Calculated properties

Calculations on the band of the rock of CH3 bonded to Si (the highest in wavenumber of 3 such; 3 modes per cell) at the reacting site before the step O-SiMe3* + SiCl4 → O-SiCl3* + SiMe3Cl (earlier: SiMe3(NMe2) binds at O-H and loses NMe2 as HNMe2) on (101)-oriented alpha-cristobalite SiO₂ with 4.9 Q3 Si-OH surface sites per nm² (1.6 nm² per periodic cell) with r²SCAN+rVV10 (remark: such values missed their lab check in r2SCAN+rVV10) yield an intensity-weighted average harmonic wavenumber of 856 1/cm and a ν̃_harm with H replaced by ²H of 753 1/cm.

With r2SCAN, we obtain for a pair made of Ga-site B and Ga-site In in hexagonal GaN (charge +1, C1 symmetry, local vibrational mode: the 8th highest of 9, in a phonon gap) (remark: its lab check passed, but had no case like this) an ω_harm of 419 1/cm and a harmonic local-mode frequency with boron-10 substituted for the defect's boron-11 atom of 423 1/cm.

Calculations on the band of the Hf-O stretch of O bonded to Hf and Si (mixed with the antisymmetric Hf-O stretch of O bonded to three Hf and Si; one mode per cell) at the reacting site after the step O-H* + Si2Cl6 → O-Si(SiCl3)Cl2* + HCl (SiCl3 = trichlorosilyl) on HfO₂(1̄11) (monoclinic, hydroxylated, terminal OH 2.3/nm², bridging OH 2.3/nm²) (1.3 nm² per periodic cell) with r²SCAN+rVV10 (remark: such values missed their lab check in r2SCAN+rVV10; the product may have lower forms) yield a harmonic vibrational wavenumber ν̃ of 619 1/cm and a ν̃_harm with H replaced by ²H of 621 1/cm.

Calculations on the band of the C-N stretch of NH bonded to C and Si (mixed with the rock of CH3 bonded to C; Si-N stretch of NH bonded to C and Si; one mode per cell) at the reacting site before the step O-H* + O-SiH2(NHtBu)* → (O)2SiH2* + tBuNH2 (earlier: SiH2(NHtBu)2 binds at O-H and loses NHtBu as tBuNH2) on amorphous InGaZnO4 with 6.9 OH per nm² (1.2 nm² cell) with r²SCAN+rVV10 (remark: such values missed their lab check in r2SCAN+rVV10; one small patch, and a learned potential made the glass) yield a harmonic vibrational wavenumber ν̃ of 1012 1/cm.

With rev-vdW-DF2, we obtain for the band of the C-O stretch of CO bonded to Ru (the higher in wavenumber of 2 such; one mode per cell) at the reacting site after the step Ru(dmbd)(CO)3 → Ru(dmbd)(CO)2* + CO (dmbd = 2,3-dimethylbutadiene) on hydroxyl-covered (0001) face of alpha-Al₂O₃ with 15.3 bridged OH groups/nm² (1.4 nm² per periodic cell) (remark: such values missed their lab check in r2SCAN+rVV10; the product may have lower forms) a harmonic vibrational wavenumber ν̃ of 1974 1/cm.

Calculations on the band of the bend of OH bonded to two Zr (the lower in wavenumber of 2 such; one mode per cell) at the reacting site before the step O-HfCl3* + H2O → O-HfCl2(OH)* + HCl (earlier: HfCl4 binds at O-H and loses Cl as HCl) on hydroxylated (1̄11) surface of monoclinic ZrO₂ with 4.5 bridging OH groups per nm² (1.3 nm² per periodic cell) with PBEsol (remark: such values missed their lab check in r2SCAN+rVV10) yield a harmonic vibrational wavenumber ν̃ of 744 1/cm.

With r²SCAN+rVV10, we obtain for the band of the symmetric Ru-Al stretch of Al bonded to C, O and three Ru (mixed with the skeletal bend at Al bonded to C, O and three Ru; motion of the slab's own bonds; one mode per cell) at the reacting site after the step AlMe2(OiPr) → AlMe(OiPr)* + Me* on clean Ru(0001) surface (1.0 nm² per periodic cell) (remark: such values missed their lab check in r2SCAN+rVV10; the product may have lower forms) a harmonic vibrational wavenumber ν̃ of 302 1/cm and a ν̃_harm with H replaced by ²H of 282 1/cm.

With r²SCAN+rVV10, we obtain for the band of the N-H stretch of NH bonded to two Si (2 modes per cell) at the reacting site before the step N-H* + Hf(NMe2)4 → N-Hf(NMe2)3* + HNMe2 on β-Si₃N₄(101̄0) with 4.5 NH₂/nm² and 4.5 NH/nm² (1.3 nm² per periodic cell) (remark: such values missed their lab check in r2SCAN+rVV10) an intensity-weighted average harmonic wavenumber of 3524 1/cm, an anharmonic frequency (Morse estimate) of 3365 1/cm and a ν̃_harm with H replaced by ²H of 2574 1/cm.